Relaxed structures from a DFT study of In on Hf's site near the interface of amorphous HfO2 on amorphous In2O3

They can include metastable forms and reference structures, such as a clean host or a free molecule. Learned potentials proposed many of the starting structures, and made any amorphous part.

A periodic cell (Hf39In53O158, net moment 1 μB), relaxed in r2SCAN:
250
Lattice="11 0 0 0 11 0 0 0 26.2338" pbc="T T T"
O 10.885 9.507 0.026
Hf 7.707 8.171 0.218
O 5.848 9.502 0.244
Hf 5.521 5.546 0.3
O 9.514 7.167 0.264
O 10.967 4.585 0.422
O 3.837 6.515 0.531
In 9.829 0.248 0.623
O 1.071 0.849 0.564
In 1.769 5.72 0.648
O 7.735 0.882 0.734
O 2.712 3.705 0.99
O 2.801 9.7 1.132
In 5.733 0.376 1.38
In 0.761 2.917 1.404
In 4.339 8.332 1.45
O 3.782 1.3 1.589
O 6.458 7.246 1.646
O 8.666 9.354 1.674
O 9.906 1.993 1.881
In 10.709 8.36 1.922
In 7.936 2.889 2.027
O 5.549 4.656 2.073
O 1.493 7.296 2.116
In 2.132 0.173 2.464
O 6.102 2.056 2.622
In 4.188 3.101 2.689
O 1.024 4.787 2.882
O 8.246 4.757 2.987
O 0.197 10.214 3.086
O 5.618 10.175 3.193
O 1.371 1.973 3.281
In 7.473 9.181 3.333
In 6.485 5.947 3.44
O 4.246 7.51 3.414
In 10.145 5.339 3.596
O 10.001 7.456 3.733
In 2.352 6.464 3.811
In 10.283 1.422 3.902
O 8.247 2.01 4.072
O 3.498 4.524 4.176
In 6.339 0.958 4.546
O 7.143 7.579 4.503
O 2.688 10.562 4.488
O 4.346 2.005 4.628
O 10.428 3.426 4.726
In 1.571 3.618 4.657
In 4.234 9.046 4.869
O 7.901 10.444 4.919
In 0.807 9.613 5.064
O 2.238 8.058 5.309
O 6.418 5 5.396
In 8.304 3.574 5.515
O 1.27 5.593 5.566
In 8.951 7.513 5.638
O 10.703 0.474 5.687
O 9.233 5.484 5.667
In 4.798 3.71 5.808
In 3.208 0.871 6.115
O 5.111 10.682 6.133
O 6.688 2.38 6.203
O 1.827 2.55 6.429
O 10.363 8.882 6.463
O 4.627 7.898 6.639
In 8.991 10.541 6.655
In 10.759 4.932 7.019
In 2.631 6.713 7.004
In 6.026 6.314 7.142
O 4.184 5.179 7.235
O 7.591 7.872 7.184
O 4.214 2.318 7.447
O 9.631 3.088 7.399
In 0.328 1.568 7.526
O 1.882 10.862 7.545
In 6.005 1.333 7.843
In 5.748 9.298 7.872
O 1.575 4.994 8.125
O 7.412 10.742 8.063
O 10.104 6.45 8.311
O 10.13 0.078 8.387
In 2.956 3.567 8.534
O 7.292 5.108 8.573
O 1.707 7.662 8.588
In 0.356 9.216 8.563
O 4.709 10.909 8.957
In 8.281 7.131 9.075
O 5.94 7.591 9.089
O 1.509 2.112 9.35
In 8.699 3.452 9.328
In 2.661 0.278 9.544
O 6.628 2.344 9.572
In 0.72 6.013 9.729
O 9.559 8.832 9.685
O 10.466 4.3 9.948
In 8.645 10.78 9.995
In 6.029 4.435 10.147
O 4.037 4.124 10.177
O 1.345 9.933 10.386
O 9.325 1.78 10.621
In 5.599 0.767 10.813
O 6.678 9.961 10.795
In 0.355 2.83 11.097
In 5.675 7.954 11.135
O 7.933 7.263 11.156
O 3.619 1.026 11.276
O 7.825 4.22 11.285
O 3.569 7.391 11.277
O 0.451 7.118 11.449
O 1.653 4.706 11.515
O 5.724 5.848 11.693
In 9.688 8.249 11.81
In 1.984 8.587 11.84
In 3.646 5.355 11.955
O 9.036 10.27 12.056
In 8.289 2.558 12.432
O 6.721 1.179 12.466
In 7.658 5.837 12.7
O 1.008 1.604 12.775
O 10.219 3.659 12.867
In 3.087 2.112 12.963
In 0.229 5.491 12.964
O 4.464 3.594 13.076
O 5.96 8.601 13.139
In 7.178 10.266 13.2
O 0.226 8.99 13.293
O 9.479 6.768 13.409
O 3.136 9.179 13.453
In 10.351 10.846 13.561
O 9.274 1.56 14.037
O 3.927 5.929 14.11
O 7.205 3.422 14.194
O 1.537 4.014 14.248
O 6.648 5.957 14.51
O 3.705 1 14.6
Hf 0.15 2.648 14.579
In 4.49 7.998 14.558
O 8.889 9.433 14.64
Hf 5.362 4.24 14.776
O 0.78 6.451 14.779
In 2.275 10.428 14.796
O 6.918 0.336 15.139
O 0.547 0.563 15.188
Hf 10.453 7.981 15.153
Hf 2.43 5.491 15.527
Hf 7.947 2.171 15.636
O 6.384 8.493 15.595
O 9.686 3.583 15.676
O 1.159 8.903 15.765
O 3.578 3.813 15.927
Hf 4.916 0.629 16.229
O 9.149 6.429 16.197
O 3.791 9.843 16.247
O 5.899 2.588 16.278
Hf 7.133 6.733 16.343
O 3.367 7.185 16.298
Hf 8.084 10.03 16.482
O 9.193 0.753 16.618
O 0.926 2.506 16.606
O 5.691 5.31 16.678
O 9.853 8.97 16.961
Hf 9.389 4.705 17.293
Hf 2.385 8.589 17.336
Hf 0.125 0.856 17.429
O 1.809 5.073 17.412
O 8.045 3.198 17.505
O 6.315 10.85 17.506
O 7.302 8.39 17.562
O 3.609 1.176 17.652
Hf 2.598 3.13 17.663
Hf 6.252 3.977 18.009
O 0.813 7.462 18.125
O 1.31 10.339 18.06
O 7.64 5.625 18.225
O 4.423 3.437 18.574
O 10.636 4.482 18.783
O 8.541 10.201 18.83
O 10.056 1.593 19.038
O 1.484 1.694 18.974
Hf 10.238 8.647 18.96
Hf 6.549 9.718 19.126
O 3.202 9.05 19.22
Hf 1.276 5.834 19.346
Hf 2.907 0.165 19.41
O 5.833 7.909 19.521
O 3.216 6.236 19.649
O 2.146 3.896 19.657
O 9.048 7.309 19.804
O 4.96 10.784 19.906
Hf 0.234 2.965 20.141
O 6.156 4.496 20.083
Hf 7.156 6.437 20.2
Hf 8.954 0.572 20.421
O 10.546 10.022 20.397
Hf 4.102 3.71 20.534
O 7.219 1.817 20.582
O 0.478 7.543 20.6
Hf 4.038 7.678 20.578
O 3.657 1.736 20.809
O 7.19 10.275 21.053
O 0.306 4.977 21.172
O 9.587 2.51 21.336
O 8.46 5.179 21.262
O 1.982 10.755 21.251
Hf 5.632 0.815 21.535
O 5.494 6.618 21.559
Hf 7.48 3.511 21.808
Hf 9.905 6.587 21.836
Hf 0.887 9.146 21.826
O 1.094 2.509 22.001
O 3.203 4.74 22.002
O 7.829 7.614 21.97
O 5.394 2.882 22.138
O 2.784 8.062 22.107
O 9.282 0.173 22.393
O 10.021 8.565 22.673
O 4.277 10.951 22.735
Hf 2.497 1.103 22.829
Hf 8.042 9.587 22.89
Hf 1.319 4.488 23.017
O 6.505 4.781 23.216
O 0.633 6.501 23.2
Hf 10.241 1.814 23.278
Hf 6.549 6.796 23.388
O 6.791 0.323 23.526
O 8.216 2.773 23.492
Hf 4.467 4.419 23.615
O 6.167 8.831 23.627
O 0.819 0.595 23.782
O 3.026 2.841 23.826
O 9.182 6.308 23.878
O 1.173 9.041 23.886
O 10.751 3.692 23.998
O 4.617 6.434 24.049
Hf 2.65 7.314 24.079
O 2.506 5.245 24.499
Hf 5.047 10.317 24.536
Hf 10.471 7.89 24.709
O 8.578 9.041 24.811
O 3.147 0.45 24.867
O 3.543 8.932 24.945
O 9.385 1.146 25.021
Hf 7.452 1.785 25.095
In 9.395 4.779 25.328
O 6.918 6.563 25.441
O 4.986 3.907 25.515
O 5.496 1.154 25.575
O 1.259 7.341 25.629
Hf 1.803 10.122 25.591
In 3.561 2.268 25.878
O 7.862 3.592 26.169

A periodic cell (Hf39In53O158, charge +1), relaxed in r2SCAN:
250
Lattice="11 0 0 0 11 0 0 0 26.2338" pbc="T T T"
O 10.882 9.503 0.02
Hf 7.71 8.165 0.228
O 5.848 9.491 0.239
Hf 5.546 5.533 0.327
O 9.516 7.159 0.262
O 10.989 4.583 0.417
O 3.861 6.503 0.528
In 9.833 0.25 0.626
O 1.071 0.841 0.565
In 1.787 5.721 0.644
O 7.737 0.883 0.734
O 2.724 3.703 0.992
O 2.807 9.696 1.129
In 5.736 0.366 1.384
In 0.77 2.918 1.412
In 4.34 8.323 1.456
O 3.785 1.293 1.589
O 6.472 7.225 1.644
O 8.669 9.352 1.675
O 9.91 1.996 1.881
In 10.717 8.358 1.929
In 7.939 2.887 2.041
O 5.56 4.642 2.093
O 1.506 7.294 2.111
In 2.136 0.168 2.467
O 6.105 2.045 2.625
In 4.19 3.09 2.698
O 1.026 4.785 2.885
O 8.253 4.757 2.988
O 0.203 10.21 3.083
O 5.626 10.165 3.193
O 1.378 1.97 3.283
In 7.487 9.182 3.343
O 4.255 7.501 3.416
In 6.493 5.942 3.455
In 10.149 5.341 3.603
O 10.006 7.46 3.739
In 2.357 6.459 3.812
In 10.289 1.424 3.905
O 8.251 2.007 4.076
O 3.502 4.517 4.181
In 6.342 0.954 4.55
O 7.146 7.579 4.508
O 2.693 10.556 4.487
O 4.353 1.997 4.633
O 10.432 3.425 4.735
In 1.575 3.616 4.66
In 4.237 9.038 4.873
O 7.899 10.443 4.931
In 0.808 9.608 5.063
O 2.241 8.054 5.309
O 6.42 4.994 5.406
In 8.305 3.57 5.519
O 1.271 5.593 5.565
In 8.951 7.512 5.649
O 10.705 0.47 5.687
O 9.229 5.483 5.663
In 4.801 3.703 5.814
In 3.211 0.866 6.113
O 5.114 10.672 6.142
O 6.693 2.371 6.209
O 1.835 2.549 6.431
O 10.363 8.883 6.468
O 4.621 7.888 6.649
In 8.989 10.544 6.662
In 10.757 4.934 7.01
In 2.629 6.711 7.006
In 6.021 6.31 7.146
O 4.181 5.172 7.242
O 7.578 7.872 7.186
O 9.632 3.089 7.401
In 0.33 1.569 7.519
O 4.216 2.308 7.453
O 1.884 10.857 7.541
In 6.007 1.325 7.847
In 5.743 9.29 7.876
O 1.565 4.991 8.125
O 7.415 10.734 8.091
O 10.086 6.45 8.304
O 10.133 0.081 8.386
In 2.954 3.567 8.524
O 7.286 5.113 8.577
O 1.703 7.659 8.595
In 0.352 9.216 8.554
O 4.721 10.902 8.972
In 8.266 7.139 9.081
O 5.948 7.606 9.122
O 1.507 2.112 9.347
In 8.694 3.459 9.317
In 2.663 0.275 9.532
O 6.629 2.346 9.574
In 0.7 6.017 9.716
O 9.551 8.835 9.684
O 10.45 4.312 9.964
In 8.653 10.787 9.992
In 6.023 4.439 10.144
O 4.033 4.122 10.174
O 1.333 9.942 10.376
O 9.326 1.787 10.615
In 5.596 0.783 10.818
O 6.66 9.964 10.881
In 0.354 2.831 11.081
O 7.927 7.278 11.173
In 5.682 7.968 11.183
O 3.611 1.018 11.269
O 7.822 4.225 11.28
O 3.582 7.403 11.318
O 0.441 7.116 11.445
O 1.65 4.701 11.512
O 5.722 5.847 11.703
In 9.686 8.26 11.802
In 1.971 8.592 11.815
In 3.64 5.353 11.939
O 9.042 10.284 12.05
In 8.297 2.564 12.416
O 6.707 1.215 12.48
In 7.661 5.829 12.69
O 0.995 1.605 12.769
In 3.075 2.104 12.94
O 10.216 3.667 12.872
In 0.229 5.496 12.948
O 4.454 3.582 13.064
In 7.178 10.288 13.178
O 5.978 8.594 13.252
O 0.224 8.99 13.289
O 9.469 6.78 13.419
O 3.108 9.201 13.431
In 10.358 10.854 13.555
O 9.269 1.563 14.029
O 3.911 5.914 14.104
O 7.218 3.465 14.2
O 1.532 4.026 14.246
O 6.603 5.991 14.487
In 4.433 7.993 14.521
O 3.691 1.012 14.593
Hf 0.154 2.652 14.564
O 8.926 9.483 14.656
Hf 5.336 4.226 14.756
O 0.792 6.473 14.754
In 2.262 10.432 14.79
O 6.935 0.337 15.136
Hf 10.434 7.971 15.125
O 0.554 0.583 15.19
Hf 2.416 5.491 15.516
Hf 7.942 2.179 15.606
O 9.688 3.54 15.689
O 6.56 8.561 15.831
O 1.102 8.936 15.797
O 3.578 3.819 15.927
Hf 4.909 0.645 16.206
O 9.162 6.312 16.158
O 3.821 9.822 16.195
O 5.893 2.583 16.251
Hf 7.184 6.605 16.296
O 3.368 7.204 16.267
Hf 8.127 10.094 16.515
O 9.231 0.751 16.614
O 0.948 2.537 16.602
O 5.713 5.263 16.663
O 9.687 8.778 16.976
Hf 9.407 4.642 17.315
O 6.771 8.371 17.31
Hf 2.385 8.601 17.33
Hf 0.166 0.892 17.431
O 1.822 5.09 17.415
O 8.042 3.155 17.514
O 6.328 10.907 17.5
O 3.597 1.159 17.635
Hf 2.612 3.151 17.664
Hf 6.261 3.944 18.019
O 0.837 7.473 18.133
O 1.3 10.343 18.068
O 7.652 5.611 18.202
O 4.438 3.401 18.583
O 10.662 4.473 18.796
O 8.475 10.121 18.781
O 10.064 1.579 19.034
O 1.497 1.715 18.972
Hf 10.239 8.612 18.968
Hf 6.465 9.802 19.149
O 3.273 9.086 19.171
Hf 2.905 0.19 19.423
Hf 1.295 5.839 19.358
O 5.931 7.94 19.513
O 3.23 6.278 19.631
O 2.168 3.912 19.66
O 9.042 7.29 19.781
O 4.949 10.842 19.948
O 6.167 4.492 20.082
Hf 0.243 2.965 20.157
Hf 7.169 6.425 20.22
Hf 8.952 0.564 20.418
O 10.506 10.013 20.384
Hf 4.109 3.701 20.547
O 7.217 1.82 20.577
O 0.468 7.544 20.596
Hf 4.063 7.707 20.566
O 3.632 1.75 20.843
O 7.194 10.288 21.045
O 0.32 4.971 21.177
O 1.961 10.757 21.235
O 9.587 2.493 21.329
O 8.487 5.164 21.254
O 5.497 6.641 21.531
Hf 5.653 0.836 21.606
Hf 7.492 3.51 21.808
Hf 0.879 9.15 21.828
Hf 9.918 6.573 21.855
O 1.094 2.51 22.005
O 3.213 4.743 22
O 7.841 7.595 21.977
O 2.785 8.074 22.069
O 5.403 2.88 22.158
O 9.276 0.173 22.386
O 10.021 8.563 22.674
O 4.26 10.94 22.737
Hf 2.494 1.103 22.836
Hf 8.048 9.58 22.888
Hf 1.331 4.478 23.027
O 6.502 4.802 23.186
O 0.657 6.504 23.188
Hf 10.236 1.812 23.285
Hf 6.532 6.81 23.394
O 6.777 0.339 23.505
O 8.213 2.776 23.494
Hf 4.468 4.426 23.625
O 6.162 8.848 23.599
O 0.81 0.591 23.774
O 3.021 2.845 23.827
O 9.214 6.3 23.883
O 1.178 9.043 23.875
O 10.751 3.691 23.996
O 4.604 6.45 24.008
Hf 2.644 7.316 24.059
O 2.516 5.247 24.502
Hf 5.037 10.31 24.544
Hf 10.475 7.893 24.716
O 8.567 9.032 24.804
O 3.142 0.452 24.87
O 3.541 8.93 24.934
O 9.377 1.142 25.019
Hf 7.449 1.799 25.11
In 9.408 4.784 25.345
O 6.912 6.566 25.431
O 5.002 3.908 25.513
O 5.498 1.147 25.574
O 1.268 7.344 25.623
Hf 1.803 10.117 25.599
In 3.567 2.267 25.883
O 7.864 3.599 26.175

A periodic cell (Hf39In53O158, charge +1), relaxed in r2SCAN:
250
Lattice="11 0 0 0 11 0 0 0 26.2338" pbc="T T T"
O 10.875 9.499 0.017
Hf 7.706 8.143 0.226
Hf 5.547 5.506 0.307
O 9.512 7.161 0.277
O 5.827 9.475 0.263
O 10.953 4.572 0.423
O 3.849 6.46 0.521
In 9.817 0.233 0.628
O 1.063 0.846 0.554
In 1.769 5.694 0.628
O 7.726 0.869 0.736
O 2.71 3.685 0.986
O 2.778 9.703 1.114
In 5.732 0.352 1.392
In 0.757 2.9 1.379
In 4.287 8.303 1.384
O 3.789 1.289 1.594
O 6.481 7.192 1.635
O 8.659 9.353 1.677
O 9.901 1.987 1.878
In 10.719 8.354 1.903
In 7.931 2.875 2.026
O 5.576 4.622 2.082
O 1.51 7.296 2.085
In 2.131 0.175 2.449
O 6.111 2.032 2.634
In 4.201 3.086 2.69
O 1.029 4.799 2.871
O 8.251 4.722 3.034
O 0.202 10.219 3.072
O 5.641 10.194 3.247
O 1.376 1.981 3.268
In 7.49 9.19 3.348
In 6.494 5.944 3.435
O 4.253 7.518 3.366
In 10.152 5.353 3.581
O 10.018 7.472 3.729
In 2.369 6.472 3.779
In 10.302 1.44 3.897
O 8.263 1.994 4.085
O 3.519 4.526 4.167
O 7.153 7.575 4.5
O 2.709 10.584 4.484
In 6.364 0.966 4.569
O 4.38 2.008 4.648
In 1.589 3.634 4.629
O 10.445 3.443 4.744
In 4.247 9.06 4.814
In 0.82 9.623 5.032
O 7.895 10.421 4.98
O 2.25 8.074 5.274
O 6.426 5.003 5.403
In 8.309 3.595 5.487
O 1.292 5.613 5.545
In 8.967 7.544 5.633
O 10.729 0.494 5.681
O 9.23 5.513 5.651
In 4.809 3.714 5.818
In 3.245 0.883 6.12
O 6.728 2.379 6.237
O 5.141 10.695 6.17
O 1.891 2.586 6.402
O 10.39 8.909 6.461
O 4.641 7.907 6.58
In 9.016 10.567 6.673
In 10.768 4.98 6.976
In 2.651 6.728 6.962
In 6.037 6.345 7.112
O 4.194 5.197 7.231
O 7.596 7.939 7.171
O 9.66 3.143 7.419
In 0.368 1.649 7.473
O 4.245 2.326 7.484
O 1.942 10.901 7.559
In 5.765 9.347 7.785
In 6.056 1.391 7.923
O 1.564 5.009 8.11
O 7.481 10.781 8.213
O 10.231 0.131 8.336
O 10.09 6.491 8.284
In 2.978 3.612 8.523
In 0.416 9.243 8.511
O 7.278 5.198 8.601
O 1.741 7.678 8.559
O 5.919 7.682 9.039
O 4.784 10.94 9.043
In 8.277 7.204 9.067
O 1.498 2.179 9.32
In 8.713 3.57 9.323
In 2.666 0.357 9.551
O 6.686 2.427 9.61
O 9.583 8.904 9.65
In 0.72 6.061 9.688
In 8.889 10.951 9.946
O 10.44 4.41 10.04
O 4.034 4.212 10.168
In 6.027 4.459 10.173
O 1.346 9.98 10.351
O 9.399 1.895 10.615
In 5.497 0.758 10.917
In 5.456 7.893 11.035
In 0.375 2.874 11.086
O 7.849 7.384 11.145
O 3.533 1.206 11.28
O 7.818 4.331 11.317
O 3.432 7.333 11.267
O 0.403 7.137 11.412
O 1.637 4.693 11.541
O 5.997 9.793 11.521
O 5.673 5.916 11.722
In 9.651 8.29 11.768
In 1.919 8.623 11.815
In 3.607 5.327 11.996
O 8.95 10.307 11.965
O 6.834 1.223 12.341
In 8.308 2.663 12.442
In 7.606 5.949 12.709
O 0.92 1.563 12.759
O 10.218 3.682 12.903
In 0.171 5.52 12.903
In 2.984 2.215 13.045
O 4.474 3.613 13.091
O 0.203 9.027 13.227
In 7.163 10.342 13.223
O 9.447 6.83 13.386
O 3.135 9.226 13.382
In 10.336 10.886 13.479
O 9.243 1.562 14.023
O 6.16 8.571 13.951
O 3.864 5.946 14.133
O 7.177 3.387 14.212
O 1.605 3.881 14.211
O 6.642 5.923 14.54
O 3.678 1.004 14.592
Hf 0.115 2.623 14.591
O 8.911 9.477 14.591
O 0.737 6.384 14.74
In 4.21 8 14.678
Hf 5.371 4.228 14.807
In 2.242 10.446 14.77
O 6.891 0.338 15.124
Hf 10.429 7.978 15.12
O 0.504 0.538 15.174
O 6.488 8.509 15.417
Hf 2.373 5.408 15.531
Hf 7.933 2.152 15.65
O 9.67 3.562 15.688
O 1.175 8.85 15.694
O 3.571 3.788 15.949
O 3.802 9.745 16.147
Hf 4.902 0.612 16.215
O 9.136 6.408 16.193
O 5.88 2.558 16.289
Hf 7.134 6.721 16.385
O 3.287 7.093 16.38
Hf 8.075 9.996 16.461
O 9.17 0.734 16.611
O 0.91 2.471 16.604
O 5.677 5.295 16.704
O 9.847 8.948 16.918
Hf 9.372 4.684 17.308
Hf 0.095 0.831 17.426
O 1.74 5.01 17.403
Hf 2.303 8.551 17.361
O 8.027 3.176 17.514
O 7.279 8.368 17.537
O 6.293 10.813 17.478
O 3.577 1.103 17.625
Hf 2.579 3.087 17.679
Hf 6.234 3.947 18.023
O 1.284 10.307 18.02
O 0.763 7.423 18.106
O 7.634 5.596 18.232
O 4.412 3.362 18.58
O 10.605 4.447 18.801
O 8.539 10.179 18.807
Hf 10.181 8.617 18.949
O 10.04 1.566 19.037
O 1.473 1.656 18.973
Hf 6.55 9.669 19.093
O 3.171 9.027 19.2
Hf 2.898 0.13 19.419
Hf 1.247 5.796 19.353
O 5.811 7.871 19.503
O 3.181 6.222 19.622
O 2.134 3.865 19.655
O 9.015 7.285 19.812
O 4.951 10.737 19.892
Hf 0.218 2.928 20.147
O 6.129 4.47 20.084
Hf 7.132 6.411 20.211
Hf 8.938 0.542 20.42
O 10.53 9.983 20.378
Hf 4.095 3.663 20.541
O 7.207 1.788 20.58
O 0.451 7.502 20.58
Hf 4.02 7.65 20.56
O 3.645 1.69 20.806
O 7.189 10.236 21.034
O 0.294 4.939 21.173
O 1.959 10.723 21.248
O 9.576 2.471 21.341
O 8.445 5.142 21.257
Hf 5.627 0.768 21.524
O 5.467 6.599 21.549
Hf 7.465 3.48 21.814
Hf 9.89 6.549 21.837
Hf 0.868 9.105 21.81
O 1.085 2.471 22
O 3.193 4.71 21.992
O 7.809 7.575 21.979
O 5.381 2.844 22.136
O 2.765 8.039 22.087
O 9.278 0.137 22.39
O 10.004 8.528 22.661
O 4.265 10.915 22.729
Hf 2.491 1.073 22.828
Hf 8.03 9.555 22.886
Hf 1.315 4.455 23.015
O 6.483 4.762 23.203
O 0.638 6.476 23.18
Hf 10.233 1.778 23.28
Hf 6.51 6.78 23.387
O 6.78 0.302 23.515
O 8.212 2.762 23.501
Hf 4.451 4.395 23.616
O 6.151 8.815 23.624
O 0.818 0.57 23.801
O 3.011 2.818 23.821
O 9.199 6.273 23.884
O 1.155 9.018 23.871
O 10.753 3.653 24
O 4.587 6.418 24.026
Hf 2.629 7.292 24.061
O 2.494 5.22 24.497
Hf 5.034 10.297 24.535
Hf 10.459 7.864 24.704
O 8.566 9.01 24.805
O 3.148 0.434 24.861
O 3.524 8.908 24.945
O 9.37 1.12 25.021
Hf 7.438 1.761 25.094
In 9.39 4.732 25.312
O 6.908 6.548 25.426
O 4.987 3.879 25.51
O 5.491 1.123 25.579
O 1.245 7.315 25.617
Hf 1.78 10.119 25.564
In 3.559 2.248 25.876
O 7.843 3.58 26.174

A periodic cell (Hf39In53O158, charge -1), relaxed in r2SCAN:
250
Lattice="11 0 0 0 11 0 0 0 26.2338" pbc="T T T"
O 10.905 9.494 0.015
Hf 7.733 8.156 0.198
O 5.868 9.486 0.233
Hf 5.545 5.519 0.309
O 9.539 7.161 0.264
O 0.002 4.588 0.391
O 3.876 6.504 0.549
In 9.855 0.237 0.619
O 1.082 0.84 0.563
In 1.802 5.726 0.604
O 7.747 0.873 0.735
O 2.725 3.7 0.991
O 2.821 9.677 1.115
In 5.741 0.362 1.369
In 0.769 2.928 1.41
In 4.372 8.328 1.467
O 3.787 1.285 1.579
O 6.496 7.244 1.664
O 8.674 9.349 1.66
O 9.911 1.999 1.863
In 10.706 8.34 1.915
In 7.933 2.875 2.031
O 5.564 4.64 2.087
O 1.487 7.269 2.108
In 2.128 0.156 2.436
O 6.095 2.04 2.618
In 4.178 3.091 2.681
O 0.998 4.771 2.883
O 8.238 4.73 3.031
O 0.194 10.199 3.072
O 5.618 10.137 3.16
O 1.375 1.962 3.277
In 7.478 9.137 3.313
O 4.251 7.49 3.426
In 6.478 5.938 3.46
In 10.138 5.348 3.631
O 9.958 7.461 3.736
In 2.346 6.449 3.807
In 10.283 1.416 3.879
O 8.239 1.972 4.063
O 3.479 4.519 4.167
In 6.325 0.93 4.534
O 7.122 7.571 4.531
O 2.685 10.543 4.458
O 4.332 2.003 4.612
O 10.399 3.412 4.711
In 1.542 3.621 4.658
In 4.23 9.032 4.88
O 7.878 10.408 4.904
In 0.801 9.614 5.06
O 2.227 8.049 5.304
O 6.405 4.987 5.411
In 8.291 3.559 5.494
O 1.221 5.594 5.563
O 10.685 0.468 5.665
O 9.219 5.478 5.694
In 8.918 7.505 5.678
In 4.777 3.699 5.803
In 3.186 0.876 6.076
O 5.098 10.686 6.103
O 6.666 2.363 6.185
O 1.808 2.552 6.409
O 10.336 8.887 6.451
In 8.963 10.561 6.631
O 4.612 7.892 6.66
In 2.599 6.7 7
In 10.718 4.942 7.083
O 4.149 5.171 7.201
In 5.989 6.29 7.168
O 7.54 7.851 7.229
O 9.587 3.081 7.382
In 0.302 1.571 7.503
O 4.181 2.313 7.455
O 1.867 10.88 7.477
In 5.966 1.31 7.818
In 5.747 9.258 7.905
O 7.388 10.739 8.049
O 1.554 5.01 8.135
O 10.085 6.534 8.312
O 10.098 0.073 8.358
In 0.279 9.169 8.54
In 2.938 3.569 8.564
O 7.257 5.125 8.601
O 1.713 7.68 8.589
O 4.697 10.842 8.929
In 8.229 7.123 9.136
O 5.882 7.574 9.174
O 1.445 2.142 9.309
In 8.635 3.435 9.312
In 2.638 0.296 9.465
O 6.597 2.365 9.536
In 0.715 6.058 9.748
O 9.495 8.831 9.701
O 10.41 4.34 9.859
In 8.637 10.785 9.984
O 3.982 4.389 10.113
In 5.985 4.472 10.195
O 1.26 10 10.269
O 9.293 1.791 10.609
In 5.63 0.736 10.765
O 6.706 9.948 10.791
O 3.703 1.419 10.906
In 0.327 2.928 11.063
O 7.868 7.261 11.235
In 5.617 7.957 11.237
O 7.788 4.228 11.28
O 0.423 7.211 11.435
O 1.586 4.782 11.483
O 3.499 7.48 11.588
O 5.676 5.846 11.797
In 9.629 8.261 11.84
In 1.923 8.773 11.835
In 3.584 5.345 12.04
O 9.05 10.311 12.059
In 8.254 2.56 12.422
O 6.672 1.17 12.475
O 0.96 1.696 12.714
O 10.181 3.716 12.832
In 7.649 5.788 12.784
O 2.749 10.404 12.838
In 3.172 1.752 12.856
In 0.209 5.55 12.98
O 4.307 3.542 13.129
O 5.695 8.825 13.17
In 7.203 10.271 13.248
In 10.554 0.014 13.309
O 0.175 9.029 13.287
O 9.47 6.778 13.432
O 9.271 1.569 13.994
O 7.174 3.501 14.151
O 3.962 5.952 14.191
O 1.455 4.121 14.289
Hf 0.144 2.696 14.564
O 6.646 6.063 14.585
O 8.798 9.365 14.635
O 0.81 6.555 14.743
O 3.709 1.161 14.753
Hf 5.302 4.264 14.771
In 4.756 7.938 14.825
In 2.331 10.49 14.825
O 0.536 0.596 15.126
Hf 10.479 8.088 15.108
O 6.907 0.365 15.162
Hf 7.96 2.21 15.606
O 9.673 3.633 15.629
Hf 2.401 5.529 15.551
O 1.284 8.891 15.654
O 6.471 8.499 15.885
O 3.567 3.867 15.964
O 3.917 9.756 16.031
Hf 4.975 0.624 16.224
O 5.923 2.605 16.281
O 9.259 6.503 16.271
O 3.389 7.171 16.386
Hf 7.225 6.798 16.473
Hf 8.091 10.027 16.475
O 9.152 0.818 16.576
O 0.895 2.49 16.61
O 5.739 5.339 16.71
O 10.074 9.331 16.87
Hf 9.438 4.71 17.292
Hf 0.104 0.789 17.36
O 1.737 5.071 17.409
Hf 2.308 8.549 17.355
O 8.075 3.216 17.478
O 6.297 10.71 17.519
O 3.707 1.165 17.678
Hf 2.588 3.125 17.655
O 7.918 8.332 17.857
O 1.539 10.438 17.854
Hf 6.267 3.975 17.993
O 0.709 7.506 18.125
O 7.699 5.588 18.267
O 4.419 3.461 18.561
O 10.632 4.451 18.817
Hf 9.946 8.608 18.804
O 8.535 10.379 18.815
O 10.108 1.564 19.03
O 1.521 1.675 18.959
Hf 6.625 9.654 19.137
O 3.183 9.034 19.19
Hf 2.948 0.151 19.365
Hf 1.245 5.833 19.373
O 5.862 7.819 19.371
O 3.19 6.246 19.618
O 2.154 3.892 19.654
O 9.135 7.149 19.916
O 4.987 10.673 19.936
Hf 0.269 2.925 20.132
O 6.167 4.461 20.095
Hf 7.189 6.391 20.204
O 10.533 9.883 20.255
Hf 8.982 0.59 20.417
Hf 4.119 3.674 20.525
Hf 4.064 7.675 20.513
O 7.234 1.784 20.59
O 0.568 7.41 20.666
O 3.709 1.698 20.775
O 7.23 10.234 21.059
O 0.319 4.907 21.205
O 1.961 10.746 21.221
O 9.613 2.478 21.34
O 8.453 5.127 21.314
Hf 5.65 0.763 21.526
O 5.521 6.647 21.525
Hf 0.883 9.092 21.731
Hf 7.472 3.475 21.824
Hf 9.941 6.518 21.838
O 1.12 2.459 22.002
O 3.226 4.713 21.999
O 7.837 7.598 21.977
O 2.833 8.053 22.064
O 5.401 2.843 22.156
O 9.366 0.111 22.37
O 10.049 8.513 22.644
O 4.29 10.924 22.733
Hf 2.5 1.051 22.824
Hf 8.085 9.549 22.876
Hf 1.349 4.437 23.032
O 6.498 4.762 23.218
O 0.662 6.445 23.242
Hf 10.264 1.775 23.278
Hf 6.55 6.782 23.375
O 6.82 0.303 23.513
O 8.241 2.757 23.503
Hf 4.476 4.389 23.619
O 6.203 8.812 23.645
O 0.844 0.585 23.826
O 3.02 2.814 23.823
O 1.191 9.025 23.823
O 9.202 6.283 23.893
O 10.777 3.644 24.007
O 4.621 6.418 24.012
Hf 2.669 7.3 24.02
O 2.533 5.226 24.513
Hf 5.067 10.293 24.531
Hf 10.504 7.864 24.688
O 8.621 9.02 24.799
O 3.167 0.418 24.87
O 3.563 8.908 24.907
O 9.39 1.103 25.011
Hf 7.465 1.757 25.091
In 9.414 4.741 25.312
O 6.919 6.552 25.44
O 4.989 3.89 25.526
O 5.509 1.137 25.564
O 1.315 7.384 25.617
Hf 1.817 10.071 25.559
In 3.553 2.242 25.874
O 7.872 3.577 26.171
